DFT results

The (010) surface of ScNiGe (Pnma) (4.0 Å film) was studied in DFT-LDA (remark: doubtful), where its work function equals 4.02 eV.

A neutral missing oxygen atom (v_{O}) in BaBr2H4O2 (C2/c) (36 atoms/cell) was studied in HSE06 hybrid DFT, where its average outward displacement of the defect's nearest neighbors equals -0.490 Å and its maximum host-atom displacement equals 0.544 Å.